Simulation summary

Task: estimate the DFT-r2SCAN result for cubic Cs2TlInF6 (cesium thallium indium fluoride) [Fm-3m].
Answer: magnetic moment 0.00 Bohr magnetons per atom

Q: What does r2SCAN+rVV10 with independent particles and HSE06's gap give for cubic K3TaSe4 (potassium tantalum selenide) [I-43m]?
A: The high-frequency dielectric constant ε∞ in the independent-particle approximation is 4.66, the V-number is 7.5, the polarization-dependent absorption edge shift is 0.00 eV, the theoretical maximum solar cell efficiency for a film 500 nm thick is 6.8 % and the linear absorption coefficient at a wavelength of 589 nm is 0.00 per μm.